First-principles data

## Zn₇MgSe₈ [F4̄3m], interstitial molybdenum atom, an ordered alloy
HSE06 results
distance from the Mo atom to its nearest neighbour, Se (charge +3): 2.69 Å
distance from the Mo atom to its nearest neighbour, Zn (charge +2): 2.63 Å
distance from the Mo atom to its nearest neighbour, Zn (charge +1): 2.61 Å
distance from the Mo atom to its nearest neighbour, Zn (charge 0): 2.58 Å